{"compound": "a shorted capacitor of tetragonal (P4mm) PbZr0.5Ti0.5O3 (001) between Au(001) electrodes", "system": "16 cation planes thick, ending in (Zr,Ti)O2 below and PbO above, ordered alloy, fcc Au strained to fit the film, abrupt single-domain model, polarized away from the top interface", "method": "PBEsol on r2SCAN+rVV10 geometries", "remark": "the same calculation in HSE06 missed its lab check; sensitive to the k-mesh", "electron barrier (interface that the polarization points away from) [eV]": 2.07, "electron barrier (interface that the polarization points toward) [eV]": 0.55, "hole barrier (interface that the polarization points away from) [eV]": 0.34, "hole barrier (interface that the polarization points toward) [eV]": 1.87}